Computed values

crystal & symmetry & functional & remark & mean distance between the manganese site and the 4 closest atoms [Å] \\
\hline
Mn2SO4 & P2/c & DFT (PBE) & - & 2.345 \\
MnGeO2 & C2/m & rev-vdW-DF2 & - & 2.165 \\
MnZn5O6 & Cm & DFT (PBE) & not the ground state & 2.038 \\
monoclinic sodium manganese(III) oxide & - & DFT (PBE) & not the ground state & 1.930 \\